Simulation summary

When a Vac_Ge-Vac_O pair in α-quartz GeO2 (space group P3121) (charge +1, spin 1/2, about C1 symmetry, nucleus: Ge with 4 O at 1.74 to 1.77 Å, 1.77 Å from the atom with the most spin) is calculated with PBEsol on HSE06 geometries (remark: the isotropic part lacks core polarization), the isotropic ⁷³Ge hyperfine coupling a is 26.5 MHz and the axial ⁷³Ge hyperfine coupling b (A∥ = a + 2b) is -0.55 MHz.
We ran HSE06 hybrid DFT on a S_Ge-O_i pair in Ge (at the measured lattice, charge +1, spin 1/2, about C1 symmetry, nucleus: Ge with 4 Ge at 2.44 to 2.45 Å, 6.08 Å from the atom with the most spin) (remark: the isotropic part lacks core polarization) and found that its isotropic ⁷³Ge hyperfine coupling a is -17.7 MHz and its axial ⁷³Ge hyperfine coupling b (A∥ = a + 2b) is -1.06 MHz.
We ran PBEsol on HSE06 geometries on Ni_Si in zinc-blende SiGe (space group F-43m) (an ordered alloy, charge +1, spin 1/2, about C3v symmetry, nucleus: Ge with 1 Ni at 2.31 Å and 3 Si at 2.41 Å, 2.31 Å from the atom with the most spin) (remark: sensitive to the k-mesh; rough, as it's sensitive to the k-mesh; the isotropic part lacks core polarization) and found that its isotropic ⁷³Ge hyperfine coupling a is -49.2 MHz and its axial ⁷³Ge hyperfine coupling b (A∥ = a + 2b) is -7.35 MHz.